Simulation summary

compound; space group; case; functional; remark; result; experimental value
Nb2WMo2; #139; -; r2SCAN meta-GGA; -; theoretical band gap 0.00 eV; -
Hf4AlC2As; #187; on the lattice of Hf4SnC2As; rSCAN; -; density of states within about 0.2 eV of the Fermi level 0.392 states/eV per atom; -
Na3Ag3Sb2; #166; -1% uniaxial strain along [0001]; HSE06 hybrid DFT; -; "lattice constant a 5.787 Å; lattice constant c 21.80 Å; density 5.011 g/cm³; mean distance to the nearest neighbour 2.957 Å; shortest distance from Sb to its first shell of neighbours 2.729 Å; longest distance from Sb to its first shell of neighbours 2.729 Å"; -
ordered Cs0.5K0.5BiO2; #5; -; r2SCAN meta-GGA; -; hole mass (harmonic mean over directions) 1.941 m_e; -
ordered Cd1.5Zn1.5OTe2; #8; -; MACE-MPA-0 (machine-learned potential); -; "shear modulus (Hill average) 9.20 GPa; Young's modulus (Hill average) 25.15 GPa; Poisson's ratio (Hill average) 0.366; longitudinal speed of sound in a polycrystal 2.788 km/s; transverse speed of sound in a polycrystal 1.281 km/s; elastic Debye temperature 144.1 K"; -
Ba2MgV2O8; #166; -; AK13; -; theoretical smallest direct gap 4.267 eV; -
CdZn5Te6; P3m1; -; DFT (PBEsol); -; theoretical band gap 0.93 eV; -
ZnAl4As4S; #160; +0.8% biaxial strain in the (0001) plane; r2SCAN meta-GGA; -; "energy relative to the unstrained cell 1.464 meV/atom; mean in-plane stress, positive in tension 1.301 GPa"; -
La2Ge2Se; #166; at 2 GPa; DFT (PBEsol); -; density of states within about 0.2 eV of the Fermi level 0.354 states/eV per atom; -
Ti2PtS2Se4; P3m1; -; r2SCAN+rVV10; -; bulk modulus 40 GPa; -
Pb2AlTaO6; Fm-3m; -; DFT (PBEsol); -; "elastic constant C44 110.4 GPa; Poisson's ratio (Hill average) 0.279; longitudinal speed of sound in a polycrystal 5.667 km/s; transverse speed of sound in a polycrystal 3.140 km/s; elastic Debye temperature 454.9 K"; -
ordered KAuSe0.5S0.5; #26; -; PET-MAD-S 1.6 (machine-learned potential); -; formation energy -0.87 eV per atom; -
InGaY4N6; Cm; -; HSEsol+SOC; -; theoretical band gap 2.00 eV; -
InAl3N4; Pm; -; WC; -; theoretical smallest direct gap 2.230 eV; -
Ti2MoGa; Fm-3m; -; r2SCAN meta-GGA; -; bulk modulus 162 GPa; -
PbGeO4; #30; -; r2SCAN meta-GGA; -; electron effective mass 0.15 electron masses; -
TiMo2Ru3; #123; on the lattice of TiTa2Ru3; DFT (PBEsol); -; density of states within about 0.2 eV of the Fermi level 1.155 states/eV per atom; -
Sc2NbGaC; #123; -; HISS; -; theoretical band gap 0.00 eV; -
NbPt2; #71; -; DFT (PBEsol); without LO-TO splitting; highest zone-center phonon 200 cm⁻¹; -
Ga2Al2P3Sb; Amm2; on the lattice of Ga2Al2As3Sb; DFT (PBEsol); -; theoretical band gap 0.00 eV; -
L11 PdAg; -; -; r2SCAN meta-GGA; -; phonon-limited resistivity at 300 K 2.9 μΩ cm; -
rhombohedral perovskite LaAlO3; -; -1.5% biaxial strain in the (0001) plane; r2SCAN+D3(BJ)-ATM; -; static dielectric constant 25.2; unstrained LaAlO3 (rhombohedral, R-3c): static permittivity = 23.7 (polycrystal, orientational average, capacitance)
Ni3Pd; #139; on the lattice of Pt3Pd; HSE06 hybrid DFT; -; theoretical band gap 0.00 eV; -
KMg2Cd2Bi3; #166; -; DFT (PBEsol); -; "shear modulus (Hill average) 12.97 GPa; Young's modulus (Hill average) 33.30 GPa; elastic constant C11 53.96 GPa; elastic constant C12 25.67 GPa; elastic constant C13 12.29 GPa; elastic constant C33 34.06 GPa"; -
ordered In0.25Al0.75Sb0.25As0.75; #156; -1.5% biaxial strain in the (10-10) plane; DD-RSH-CAM; -; theoretical band gap 1.17 eV; -
BSeCl; Amm2; +1% uniaxial strain along [010]; HSE06+D3; -; "lattice constant a 3.202 Å; lattice constant b 7.641 Å; lattice constant c 6.504 Å; density 2.613 g/cm³; mean distance to the nearest neighbour 1.799 Å; shortest distance from Se to its first shell of neighbours 1.961 Å"; -
ordered Mg0.25Zn0.75Se0.75Te0.25; #25; -; r2SCAN meta-GGA; without LO-TO splitting; highest zone-center phonon 318 cm⁻¹; -
RbAgS; P4/nmm; -; HSE06 hybrid DFT; -; theoretical band gap 1.60 eV; -
MgRhN; #123; -; MS-PBEl; -; theoretical band gap 0.00 eV; -
MgHfNi2; #225; -; HSE06 hybrid DFT; -; lowest optical phonon at the zone centre (negative if imaginary) 125.1 cm⁻¹; -
BeZn4S4Se; #44; -; DFT (PBEsol); -; volume 18.7 Å³ per atom; -
Pt3NbSe2Te6; P3m1; -; rVV10; -; formation energy -0.11 eV per atom; -